First-principles data

zinc-blende CdTe (F-43m), Cl on Te's site next to interstitial H, charge 0; DFT (r2SCAN); Bader charge of Cd (one atom 2.2 Å from the defect's centre) 0.71 e; Bader charge of Cd (one atom 2.4 Å from the defect's centre) 0.68 e; Bader charge of Cd (mean over 2 atoms 3.4 Å from the defect's centre) 0.70 e; Bader charge of Te (mean over 2 atoms 4.3 Å from the defect's centre) -0.60 e; Bader charge of Te (mean over 3 atoms 4.4 Å from the defect's centre) -0.60 e; Bader charge of Te (mean over 2 atoms 4.6 Å from the defect's centre) -0.60 e